compound, symmetry, case, method, remark, "B–Ni bond length at the defect (64-site supercell, single k-point) [Å]"
diamond cubic Si, Fd-3m, "B on Si's site next to interstitial Ni, charge -1, C3v symmetry", RPBE at r²SCAN's lattice, further local modes may be missing, 2.046